DFT results

InAu$_4$Pd (P$\bar{1}$, No. 2) | DFT (r2SCAN) | lattice constant a: 4.152 Å | lattice constant b: 5.147 Å | lattice constant c: 5.770 Å | density: 15.88 g/cm³ | mean distance to the nearest neighbour: 2.853 Å | mean distance from In to its 12 nearest neighbours: 2.925 Å
SnMg$_2$SiN$_4$ (I$\bar{4}$2m, No. 121), P on the N site, 12.5% P substitution | hybrid DFT (HSE06) | lattice constant a: 4.631 Å | lattice constant c: 9.742 Å | mean distance from the doped site to its nearest neighbour: 2.151 Å | change in volume per atom: 8.797 %
AlGa$_5$MgN$_2$P$_5$ (P1, No. 1), dopant pair: middle | DFT (r2SCAN) | lattice constant a: 6.314 Å | lattice constant b: 7.237 Å | lattice constant c: 11.88 Å | shortest distance between the two Mg atoms: 4.247 Å
Fe3SnC (Pm-3m), Sb substituting for Sn, 1 in 8 | DFT (r2SCAN) | lattice constant a: 3.793 Å | change in volume per atom: -0.041 %